cinnabar-type HgSe [P3221]; r2SCAN+D3(BJ); conduction-band effective mass: 0.60 m₀ [expt.: HgSe (F-43m): electron mass = 0.03 m_e (density-of-states)]
ordered Zn0.4Cd0.6Se0.1S0.1Te0.8 [P1, no. 1], (001) in-plane biaxial strain of +0.5%; GGA-PBEsol; conduction-band effective mass: 0.07 m₀
AsKSr [P4/nmm, no. 129]; DFT-LDA; conduction-band effective mass: 0.22 m₀
Ba2O5Y2 [C2/m, no. 12]; r2SCAN meta-GGA; conduction-band effective mass: 0.71 m₀
Na2Pt4SeS5 [Cm]; r2SCAN meta-GGA; conduction-band effective mass: 0.40 m₀
ordered Zn0.5Hg0.5S0.5Se0.5 [P3m1, no. 156], (10-10)-plane biaxial strain: -4.5%, cell clamped out of plane; rVV10+U; conduction-band effective mass: 0.06 m₀
CaCuLaSSe2 [Cmcm, no. 63]; GGA-PBEsol; conduction-band effective mass: 1.02 m₀
Hf4N2O5 [I4cm, no. 108]; TASK; conduction-band effective mass: 0.81 m₀
gallium antimonate (GaSbO4) [C2/m, no. 12], +1.5% shear deformation between [010] and [001]; r2SCAN meta-GGA; conduction-band effective mass: 0.25 m₀
C2H4O2SSe [Pc], at 6 GPa; TM; conduction-band effective mass: 0.81 m₀
BaHfS4Sr [Cmmm, no. 65], (001)-plane biaxial strain: +1%, cell clamped out of plane; HSE06 hybrid DFT (remark: doubtful); conduction-band effective mass: 0.27 m₀
Ba2LaTaO6 [R-3], +1.5% uniaxial strain along [1-100]; rSCAN (remark: doubtful); conduction-band effective mass: 0.77 m₀
C32H30O8S2 [P-1, no. 2], pressure: 1 GPa; v2-sregTM (remark: doubtful: the result may have an error that comes from the set-up or the analysis); conduction-band effective mass: 4.08 m₀
C9H6FNO3Se [P-1, no. 2]; HSE06+D3; conduction-band effective mass: 3.17 m₀
double perovskite BYNO, (001)-plane biaxial strain: +2.4%, cell clamped out of plane; GGA-PBEsol (remark: doubtful); conduction-band effective mass: 0.69 m₀
AsCuS [Pbcn, no. 60]; r2SCAN meta-GGA; conduction-band effective mass: 0.39 m₀